According to r2SCAN, PtRh₂Ru (R3̄m) has a colour parameter L* of 91, an a* coordinate in CIELAB color space of 0.00, a yellowness (b*) of 3 and a chroma (C*_ab) of 3.
According to r2SCAN, IrLa₆PtRh₂ (R3) has a colour parameter L* of 72, an a* coordinate in CIELAB color space of 1, a yellowness (b*) of -1 and a chroma (C*_ab) of 2.
At the r2SCAN level, Fe₂GeRu (Pmmm) shows a colour parameter L* of 80, an a* coordinate in CIELAB color space of 0.00, a yellowness (b*) of 0.00 and a chroma (C*_ab) of 1.
At the r2SCAN level, Sc2ZrSn (P4/mmm) shows a colour parameter L* of 73, an a* coordinate in CIELAB color space of -3, a yellowness (b*) of -4 and a chroma (C*_ab) of 5.
At the r2SCAN level, ZrNbGeC (P-3m1) shows a colour parameter L* of 76, an a* coordinate in CIELAB color space of 0.00, a yellowness (b*) of 0.00 and a chroma (C*_ab) of 0.00.
According to r2SCAN, Al₃Au₄CuLa₂ (P4̄m2) has a colour parameter L* of 80, an a* coordinate in CIELAB color space of -1, a yellowness (b*) of 4 and a chroma (C*_ab) of 4.
At the r2SCAN level, Ir₂La₃NiZn₃ (P6̄2m) shows a colour parameter L* of 80, an a* coordinate in CIELAB color space of 2, a yellowness (b*) of 0.00 and a chroma (C*_ab) of 2.
According to r2SCAN, La2Pd4In5 (Fmmm) has a colour parameter L* of 76, an a* coordinate in CIELAB color space of 4, a yellowness (b*) of 5 and a chroma (C*_ab) of 7.
At the r2SCAN level, Al₆Rh₅Ru (Immm) shows a colour parameter L* of 75, an a* coordinate in CIELAB color space of 0.00, a yellowness (b*) of 3 and a chroma (C*_ab) of 3.
At the r2SCAN level, ScRh4CuAl2 (P4/mmm) shows a colour parameter L* of 78, an a* coordinate in CIELAB color space of -5, a yellowness (b*) of 2 and a chroma (C*_ab) of 5.
According to r2SCAN, Sr2LaAg3 (Cmmm) has a colour parameter L* of 71, an a* coordinate in CIELAB color space of 8, a yellowness (b*) of -2 and a chroma (C*_ab) of 8.
According to r2SCAN, CoHf₄P (P4/mcc) has a colour parameter L* of 75, an a* coordinate in CIELAB color space of 2, a yellowness (b*) of 1 and a chroma (C*_ab) of 2.
At the r2SCAN level, GeYZn₁₁ (C2/m) shows a colour parameter L* of 88, an a* coordinate in CIELAB color space of -1, a yellowness (b*) of 0.00 and a chroma (C*_ab) of 1.
At the r2SCAN level, HoPdGa2 (Cmcm) shows a colour parameter L* of 77, an a* coordinate in CIELAB color space of -1, a yellowness (b*) of 4 and a chroma (C*_ab) of 4.
At the r2SCAN level, Au₈Sn₃ (C2/m) shows a colour parameter L* of 86, an a* coordinate in CIELAB color space of 1, a yellowness (b*) of 3 and a chroma (C*_ab) of 3.
According to r2SCAN, PtSnY₂ (P2₁/m) has a colour parameter L* of 77, an a* coordinate in CIELAB color space of -2, a yellowness (b*) of 12 and a chroma (C*_ab) of 12.
At the r2SCAN level, GeIr₄Si₃ (Pm) shows a colour parameter L* of 67, an a* coordinate in CIELAB color space of -1, a yellowness (b*) of -7 and a chroma (C*_ab) of 7.
According to r2SCAN, In₄Mg₃Sn (C2/m) has a colour parameter L* of 94, an a* coordinate in CIELAB color space of 0.00, a yellowness (b*) of 0.00 and a chroma (C*_ab) of 0.00.
According to r2SCAN, AcLaSn₆ (P4/mmm) has a colour parameter L* of 87, an a* coordinate in CIELAB color space of 1, a yellowness (b*) of 2 and a chroma (C*_ab) of 2.
According to r2SCAN, Cu₃Sn (Cmcm) has a colour parameter L* of 79, an a* coordinate in CIELAB color space of -2, a yellowness (b*) of -5 and a chroma (C*_ab) of 6.
At the r2SCAN+rVV10 level, AsBa₂Bi (Cmcm) shows a colour parameter L* of 66, an a* coordinate in CIELAB color space of 0.00, a yellowness (b*) of -5 and a chroma (C*_ab) of 5.
According to r2SCAN, Ca2ZrPt3Ge4 (P-4m2) has a colour parameter L* of 78, an a* coordinate in CIELAB color space of -1, a yellowness (b*) of 6 and a chroma (C*_ab) of 6.
At the r2SCAN level, BaPt6B2 (P6/mmm) shows a colour parameter L* of 73, an a* coordinate in CIELAB color space of 0.00, a yellowness (b*) of -4 and a chroma (C*_ab) of 4.
According to r2SCAN, Al₃Ga₂Mg₃ (P6₃/mmc) has a colour parameter L* of 91, an a* coordinate in CIELAB color space of -1, a yellowness (b*) of -1 and a chroma (C*_ab) of 1.
At the r2SCAN+rVV10 level, BaTl2Sb (P4mm) shows a colour parameter L* of 76, an a* coordinate in CIELAB color space of 4, a yellowness (b*) of -8 and a chroma (C*_ab) of 8.
According to r2SCAN, AlAu₆Ba₂Bi (R3̄m) has a colour parameter L* of 80, an a* coordinate in CIELAB color space of -3, a yellowness (b*) of 3 and a chroma (C*_ab) of 4.
According to r2SCAN+rVV10, Te (R-3m) has a colour parameter L* of 99, an a* coordinate in CIELAB color space of 0.00, a yellowness (b*) of 0.00 and a chroma (C*_ab) of 0.00.
At the r2SCAN level, Ga₂Pt₉W (P4/mmm) shows a colour parameter L* of 83, an a* coordinate in CIELAB color space of -1, a yellowness (b*) of 0.00 and a chroma (C*_ab) of 1.
According to r2SCAN, Co2RhSe6 (C2/m) has a colour parameter L* of 78, an a* coordinate in CIELAB color space of -3, a yellowness (b*) of 3 and a chroma (C*_ab) of 4.
At the r2SCAN level, HfScTi (Cmcm) shows a colour parameter L* of 80, an a* coordinate in CIELAB color space of 0.00, a yellowness (b*) of 3 and a chroma (C*_ab) of 3.
At the r2SCAN level, In₂TiZr (P4/mmm) shows a colour parameter L* of 74, an a* coordinate in CIELAB color space of 1, a yellowness (b*) of 3 and a chroma (C*_ab) of 3.
At the r2SCAN level, AsLaNNi (P4/nmm) shows a colour parameter L* of 62, an a* coordinate in CIELAB color space of 2, a yellowness (b*) of -6 and a chroma (C*_ab) of 6.